Simulation summary

With HSE, we obtain for S at the O position paired with Sc at the Hf position in baddeleyite-type HfO2 (charge 0, spin 1/2, on the O site with 3 Hf at a mean 2.08 Å, about C1 symmetry, nucleus: O with 2 Hf at 2.04 to 2.07 Å and 1 Sc at 2.25 Å, 2.35 Å from the atom with the most spin) (remark: this charge is never the stable one) a ¹⁷O Fermi contact term of -57.7 MHz, a uniaxial hyperfine constant b of the oxygen-17 nucleus (A∥ = a + 2b) of -46.3 MHz, a nuclear quadrupole coupling constant of ¹⁷O of -3.56 MHz, an EFG asymmetry parameter η of 0.45, a ∫(ρ↑ − ρ↓) dV over the atom's Voronoi cell of 0.278 electrons and a site-projected net spin of s character (PAW sphere) of 0.009 electrons.